Calculated properties

With RPBE//r2SCAN+rVV10, we obtain for the reaction O-H* + B(OMe)3 → O-B(OMe)2* + MeOH (first ligand exchange) on α-cristobalite SiO2(101) with 4.9 single silanols per nm² (1.63 nm² cell) (remark: r2SCAN+rVV10 missed its lab check on barriers) a transition-state energy above the adsorbed reactants of 1.30 eV, a transition state energy E_TS referenced to the non-interacting reactants of 1.40 eV, a backward activation energy from the adsorbed product complex of 0.99 eV and an overall activation energy (maximum energy increase from any state to any later state, including desorption) of 1.40 eV.
With HSE06-D3(BJ)//r2SCAN+rVV10 with a CCSD(T) cluster correction, we obtain for the etch step (*N)2(*NH)SiH + HCl(g) → (*N)2(*NH)SiCl + H2(g) (HCl replacing H) on (0001) face of β-Si3N4 carrying 6.0 Si–H and 6.0 NH per nm² (A_cell = 1.50 nm²) (remark: r2SCAN+rVV10 missed its lab check on barriers) an intrinsic activation barrier (referenced to the adsorbed reactants) of 1.66 eV, a transition state energy E_TS referenced to the free reactants of 1.41 eV and a backward barrier from the surface-bound products of 2.43 eV.
Calculations on the etch step I(g) → I (on its neighbour Ge), with the surface's Ge-Ge (the named bond) parted, and Ge-H formed (the first reaction of I• near the Ge-Ge dimer bond of (*Ge)2(*GeH)GeI) on Ge(100)-(2×1), with one H on each dimer atom (1.28 nm² cell) with rev-vdW-DF2//r2SCAN+rVV10 (remark: r2SCAN+rVV10 missed its lab check on barriers; a barrierless path may exist; another bond may react more easily; semilocal DFT tends to lower or remove radicals' barriers) yield a ΔE‡ relative to the adsorbed state of 0.21 eV.
Calculations on the reaction Si(SiH3)4(g) → Si(SiH3)3* + SiH3* (dissociative adsorption) at the two atoms of one dimer (bare Si and bare Si) on otherwise passivated Si(001)-(2×1):H surface (A_cell = 2.36 nm²) with rev-vdW-DF2//r2SCAN+rVV10 (remark: r2SCAN+rVV10 missed its lab check on barriers) yield a transition-state energy above the adsorbed reactants of 0.45 eV, a transition state energy E_TS referenced to the non-interacting reactants of -0.19 eV, an E_a (reverse) of 2.56 eV and an effective barrier (largest climb from any state to a later one along the reaction path) of 0.45 eV.